First-principles data

crystal	space group	functional	shear modulus [GPa]	Young's modulus [GPa]
tetragonal Ni<sub>5</sub>Fe<sub>4</sub>Te<sub>4</sub>	I4/m	r²SCAN	27	71
monoclinic CsNb<sub>4</sub>O<sub>10</sub>	P2<sub>1</sub>/c	r²SCAN	21	54
Eu3GaO	Pm-3m	r²SCAN	26	67
orthorhombic Cu<sub>2</sub>Co<sub>2</sub>Te<sub>5</sub>Se	Pmmn	r²SCAN	29	76
hexagonal FrTh<sub>2</sub>As<sub>3</sub>	P6<sub>3</sub>/mmc	r²SCAN+rVV10	26	67
hexagonal CsMgI<sub>3</sub>	P6<sub>3</sub>/mmc	r²SCAN+rVV10	5	13
tetragonal Ba<sub>2</sub>Nb<sub>4</sub>O<sub>6</sub>N	I4/mmm	r²SCAN	82	211
ThCuAsO	P4/nmm	r²SCAN	69	177